DFT results

r2SCAN+rVV10 run on single nitrogen adatom on a bare TiC(100) surface finished: minimum adatom–C distance in the ground-state adsorption geometry = 1.21 Å, height above the topmost atom of the clean surface at the most stable adsorption site = 1.36 Å, net Bader charge at the lowest-energy adsorption site = -1.40 e, unsigned Hirshfeld spin moment of the adatom in its ground-state adsorption site = 0.00 Bohr magnetons
r2SCAN+rVV10 run on single palladium adatom on a bare TaC(100) surface finished: nearest-neighbor C distance at the saddle point of the minimum-barrier hop = 2.45 Å, height above the topmost atom of the clean surface at the saddle point of the lowest-barrier hop = 1.86 Å, Bader charge at the transition state for the most favourable hop = -0.27 e, magnitude of the adatom's Hirshfeld spin moment at the transition state of the lowest-barrier hop = 0.00 Bohr magnetons